DFT (r2SCAN) run on tetragonal Zr5Si3 in I4/mcm finished: ε″ (interband, 0.5 eV) = 106, ε″ (interband, 0.75 eV) = 45, ε″ (interband, 1 eV) = 26, ε″ (interband, 1.25 eV) = 23, ε″ (interband, 1.5 eV) = 17, ε″ (interband, 2 eV) = 18
r2SCAN+rVV10 run on tetragonal Ba2InBi4 in I4/mmm finished: ε″ (interband, 3 eV) = 6.3, ε″ (interband, 5 eV) = 4.7